LDA run on SnTe3 (space group P4/mmm), (1 1 0) face, d_slab = 9.4 Å finished: near-Fermi-level density of states (DOS, window half-width ≈ 0.2 eV) = 0.404 states/eV per atom
r²SCAN+D3(BJ) run on S (space group P212121), neutral monovacancy (site 1 of 4), periodic cell with 32 atoms finished: computed maximum gap around the Fermi energy = 2.001 eV, computed HOMO-LUMO energy gap ΔEHL = 2.001 eV; vs observed: undoped S (Fddd): band gap = 2.5 eV
PBEsol run on MgZnSSe (space group R3m), (11-20) surface, 6.0 Å film finished: valence band maximum below the vacuum level = 5.9 eV
r2SCAN run on Hf2RuAl3 (space group R-3m), neutral Al vacancy, 24-atom cell finished: average outward displacement of the defect's nearest neighbors = -0.081 Å, maximum host-atom displacement = 0.141 Å
r2SCAN run on Zr5Al2Sb (space group Fmmm) finished: near-Fermi-level density of states (DOS, window half-width ≈ 0.4 eV) = 1.050 states/eV per atom
r2SCAN run on CaMn2NP (space group Cmcm) finished: a = 3.591 Å, cell parameter along the b axis = 10.96 Å, c = 6.931 Å, calculated density = 4.747 g/cm³, average nearest-neighbor distance ⟨dNN⟩ = 2.102 Å, shortest nearest-neighbor distance = 1.874 Å
LDA run on BaPbTa2O6 (space group P4/mmm) finished: near-Fermi-level density of states (DOS, window half-width ≈ 0.4 eV) = 0.339 states/eV per atom
EAM (force field) run on CoPt2Ni (space group P4/mmm) finished: mean atomic volume = 13 Å^3/atom
r2SCAN run on ordered HfSb0.25As0.25P0.5 (space group P-6m2), (11-20) face, d_slab = 5.6 Å finished: near-Fermi-level density of states (DOS, window half-width ≈ 0.2 eV) = 0.332 states/eV per atom
DD-RSH-CAM run on ordered MgAl0.5Ga1.5S2Se2 (space group P1) finished: computed E_gap = 3.9 eV
PBEsol run on RuSn2 (space group I4/mcm), Au-on-Sn substitution, site fraction 1/16 finished: energy of substitution = 0.9 eV
HSE12 run on BaPt2GeBi (space group P21/m), (010) surface, 9.3 Å film finished: near-Fermi-level density of states (DOS, window half-width ≈ 0.2 eV) = 0.336 states/eV per atom